First-principles data

According to LAK on r2SCAN geometries, a Zn atom (bonded to 5 O; 2.70 Å from the defect) at interstitial H (charge +1; as a hydroxyl; nearest metals Ga at 2.3 Å, Zn at 2.6 Å, Zn at 2.7 Å, Ga at 2.9 Å and In at 3.1 Å) in InGaZnO$_{4}$ (amorphous, low density, 5.53 g/cm³) (remark: such values missed their lab check; a learned potential made the glass) has a QCC C_Q for Zn-67 of -28.3 MHz.